lanthanum gold arsenide (LaAuAs) in P6_3/mmc; DFT (r2SCAN); imaginary part of the interband dielectric function at 3 eV 15; imaginary part of the interband dielectric function at 5 eV 9.6
strontium bismuth fluoride (Sr2BiF2) in I4/mmm; DFT (r2SCAN); imaginary part of the interband dielectric function at 0.5 eV 0.55; imaginary part of the interband dielectric function at 0.75 eV 0.15; imaginary part of the interband dielectric function at 1 eV 0.06; imaginary part of the interband dielectric function at 1.25 eV 0.02; imaginary part of the interband dielectric function at 1.5 eV 0.01; imaginary part of the interband dielectric function at 2 eV 0.03
CaLaPt10 in Pmmm; DFT (r2SCAN); imaginary part of the interband dielectric function at 3 eV 13; imaginary part of the interband dielectric function at 5 eV 6.5
Y3Mg3Rh2Ir in P-62m; DFT (r2SCAN); imaginary part of the interband dielectric function at 3 eV 13; imaginary part of the interband dielectric function at 5 eV 5.5
intermetallic Hf5NbIn2 in I4/mmm; DFT (r2SCAN); imaginary part of the interband dielectric function at 0.5 eV 46; imaginary part of the interband dielectric function at 0.75 eV 29; imaginary part of the interband dielectric function at 1 eV 30; imaginary part of the interband dielectric function at 1.25 eV 29; imaginary part of the interband dielectric function at 1.5 eV 27; imaginary part of the interband dielectric function at 2 eV 24
intermetallic Co2NiRh5 in I4/mmm; DFT (r2SCAN); imaginary part of the interband dielectric function at 3 eV 15; imaginary part of the interband dielectric function at 5 eV 5.1
AgTa4Se6S2 in C2/m; r2SCAN+rVV10; imaginary part of the interband dielectric function at 3 eV 6.5; imaginary part of the interband dielectric function at 5 eV 12
intermetallic SrAu2Ga in R-3m; DFT (r2SCAN); imaginary part of the interband dielectric function at 0.5 eV 29; imaginary part of the interband dielectric function at 0.75 eV 14; imaginary part of the interband dielectric function at 1 eV 12; imaginary part of the interband dielectric function at 1.25 eV 8.6; imaginary part of the interband dielectric function at 1.5 eV 6.9; imaginary part of the interband dielectric function at 2 eV 6.7
intermetallic YPtCu in P-6m2; DFT (r2SCAN); imaginary part of the interband dielectric function at 0.5 eV 41; imaginary part of the interband dielectric function at 0.75 eV 34; imaginary part of the interband dielectric function at 1 eV 35; imaginary part of the interband dielectric function at 1.25 eV 20; imaginary part of the interband dielectric function at 1.5 eV 15; imaginary part of the interband dielectric function at 2 eV 19
palladium silver telluride (Pd7AgTe2) in I4/mmm; DFT (r2SCAN); imaginary part of the interband dielectric function at 3 eV 9.9; imaginary part of the interband dielectric function at 5 eV 4.2
intermetallic Rh4IrZn5 in P4/mmm; DFT (r2SCAN); imaginary part of the interband dielectric function at 3 eV 12; imaginary part of the interband dielectric function at 5 eV 4.5
intermetallic Sr3Ag4Au4 in Immm; DFT (r2SCAN); imaginary part of the interband dielectric function at 3 eV 5.6; imaginary part of the interband dielectric function at 5 eV 4.3
magnesium nickel silicide (MgNi2Si2) in I4/mmm; DFT (r2SCAN); imaginary part of the interband dielectric function at 0.5 eV 44; imaginary part of the interband dielectric function at 0.75 eV 44; imaginary part of the interband dielectric function at 1 eV 38; imaginary part of the interband dielectric function at 1.25 eV 40; imaginary part of the interband dielectric function at 1.5 eV 28; imaginary part of the interband dielectric function at 2 eV 13
Zr5CoZn4 in P4/mmm; DFT (r2SCAN); imaginary part of the interband dielectric function at 3 eV 17; imaginary part of the interband dielectric function at 5 eV 7.3
copper aluminum silicide (Cu8Al2Si) in C2/m; DFT (r2SCAN); imaginary part of the interband dielectric function at 3 eV 11; imaginary part of the interband dielectric function at 5 eV 7.3
ruthenium palladium copper germanide (RuPdCuGe) in F-43m; DFT (r2SCAN); imaginary part of the interband dielectric function at 0.5 eV 22; imaginary part of the interband dielectric function at 0.75 eV 35; imaginary part of the interband dielectric function at 1 eV 29; imaginary part of the interband dielectric function at 1.25 eV 22; imaginary part of the interband dielectric function at 1.5 eV 27; imaginary part of the interband dielectric function at 2 eV 15
intermetallic Ti5Mo in P4/mmm; DFT (r2SCAN); imaginary part of the interband dielectric function at 0.5 eV 78; imaginary part of the interband dielectric function at 0.75 eV 59; imaginary part of the interband dielectric function at 1 eV 44; imaginary part of the interband dielectric function at 1.25 eV 31; imaginary part of the interband dielectric function at 1.5 eV 21; imaginary part of the interband dielectric function at 2 eV 17
intermetallic Ti2Sn in Cmcm; DFT (r2SCAN); imaginary part of the interband dielectric function at 3 eV 14; imaginary part of the interband dielectric function at 5 eV 9.9
Hf4C2BiAs in P-6m2; DFT (r2SCAN); imaginary part of the interband dielectric function at 3 eV 9.5; imaginary part of the interband dielectric function at 5 eV 11
intermetallic Au4InSn12 in Im-3; DFT (r2SCAN); imaginary part of the interband dielectric function at 0.5 eV 109; imaginary part of the interband dielectric function at 0.75 eV 75; imaginary part of the interband dielectric function at 1 eV 64; imaginary part of the interband dielectric function at 1.25 eV 59; imaginary part of the interband dielectric function at 1.5 eV 44; imaginary part of the interband dielectric function at 2 eV 33
HfPt5Zn4 in P4/mmm; DFT (r2SCAN); imaginary part of the interband dielectric function at 0.5 eV 74; imaginary part of the interband dielectric function at 0.75 eV 30; imaginary part of the interband dielectric function at 1 eV 19; imaginary part of the interband dielectric function at 1.25 eV 19; imaginary part of the interband dielectric function at 1.5 eV 23; imaginary part of the interband dielectric function at 2 eV 13
intermetallic Hf3In in I4/mmm; DFT (r2SCAN); imaginary part of the interband dielectric function at 3 eV 12; imaginary part of the interband dielectric function at 5 eV 9.2
intermetallic Tb2Ni2Zn in Immm; DFT (r2SCAN); imaginary part of the interband dielectric function at 0.5 eV 44; imaginary part of the interband dielectric function at 0.75 eV 45; imaginary part of the interband dielectric function at 1 eV 39; imaginary part of the interband dielectric function at 1.25 eV 32; imaginary part of the interband dielectric function at 1.5 eV 23; imaginary part of the interband dielectric function at 2 eV 21
intermetallic CaIrZn3 in Cmcm; DFT (r2SCAN); imaginary part of the interband dielectric function at 3 eV 10; imaginary part of the interband dielectric function at 5 eV 5.0